Computed values

| formula | symmetry | theory | GH [GPa] | E_VRH [GPa] | stiffness matrix element C11 [GPa] | stiffness matrix element C12 [GPa] | stiffness matrix element C13 [GPa] | stiffness matrix element C33 [GPa] |
|---|---|---|---|---|---|---|---|---|
| Mo5NbTa2 | I4/mmm | PET-MAD-S 1.6 (machine-learned potential) | 82.77 | 214.0 | 277.0 | 134.7 | 105.4 | 305.1 |